Simulation summary

As1 Br6 Cs2 Li1 (P4/mmm, #123) / GGA-PBE / computed band gap: 0.00 eV
La1 Lu1 O6 Y2 (Pm, #6), -1% [010] uniaxial strain / HSE / computed smallest direct gap: 5.455 eV
MnBr2 (C2/m), at 4.5 GPa / rev-vdW-DF2 / longest distance from Mn to its first shell of neighbours: 2.625 Å / change in volume: -12.51 %
Mg1 O3 Zn2 (P3m1, #156), 33% unlike-species pairs, P3m1 ordering / GGA-PBEsol / volume: 11.8 Å³ per atom
Li2 Nb1 O6 Ta1 (R-3, #148), +0.8% equibiaxial strain in (0001) / GGA-PBEsol / volume: 10.7 Å³ per atom
O7 Si1 Sn1 Y2 (Cm, #8), at the lattice parameters of Y$_2$GeSiO$_7$ / r2SCAN+rVV10 / mean electron mass: 0.51 electron masses
Pb4 S4 Se1 Sn1 (R3m, #160) / rev-vdW-DF2 / density: 7.191 g/cm³ / mean distance to the nearest neighbour: 2.972 Å / lattice constant a: 4.225 Å / lattice constant c: 51.74 Å
InGaSeTe (P-6m2) / PBE+D3(BJ) / lowest optical phonon at the zone centre (negative if imaginary): 18.08 cm⁻¹
Al1 Ge2 Sb1 Se5 (P3m1, #156), at 1 GPa / DFT-LDA / computed smallest direct gap: 0.498 eV
La1 Na1 O6 Zr2 (I-42m, #121), +2% equibiaxial strain in (001) / GGA-PBEsol / computed band gap: 3.45 eV
Cu1 Sb1 Ti1 (P6$_3$/mmc, #194), at the lattice parameters of TiCuBi / r²SCAN / net moment: 0.40 μB per atom
In7BAs8 (Pmm2) / GGA-PBEsol / computed band gap: 0.00 eV
BaCaW2O8 (I-4) / DFT-LDA (remark: doubtful) / hole mass (harmonic mean over directions): 2.362 m_e
Cl2 Co1 Pd5, freestanding sheet / GGA-PBE / work function: 5.73 eV
Ti3NbN4 (P4/mmm) / SevenNet-l3i5 (machine-learned potential) / bulk modulus: 296 GPa
Cd1 Gd1 Hg1 (P6$_3$/mmc, #194) / MACE-MPA-0 (machine-learned potential) / lowest optical phonon at the zone centre (negative if imaginary): 26.10 cm⁻¹
Co1 Te1, freestanding sheet / GGA-PBEsol / mean distance to the nearest neighbour: 2.452 Å / height between the outermost atoms: 3.252 Å / lattice constant a: 3.671 Å / mean distance from the Co site to its 8 nearest neighbours: 2.524 Å
MgCdZn2O4 (Pm) / GGA-PBE / volume: 13.4 Å³ per atom
Ge1 S1, freestanding sheet, strained +0.75% along both in-plane axes / HSE06@PBE / ionization potential: 5.62 eV
Al1 Hf2 N3 Ti2 (P6$_3$/mmc, #194) / revTPSS / density of states within about 0.4 eV of the Fermi level: 0.273 states/eV per atom
Eu1 Ni10 P2 (P4/nmm, #129) / PBE+U / net moment: 0.49 μB per atom
Mo1 Nb1 Se4 (Cm, #8) / r2SCAN+D3(BJ) / volume: 21.0 Å³ per atom
Al4 As1 P3 (I-42m, #121), +0.5% equibiaxial strain in (001) / MACE-MPA-0 (machine-learned potential) / energy relative to the unstrained cell: 0.380 meV/atom / mean in-plane stress, positive in tension: 0.570 GPa
Ge3S2Se4, sheet / GGA-PBEsol / mean distance to the nearest neighbour: 2.474 Å / height between the outermost atoms: 3.063 Å / lattice constant a: 3.500 Å / lattice constant b: 18.26 Å / mean distance from the Ge site to its 6 nearest neighbours: 2.503 Å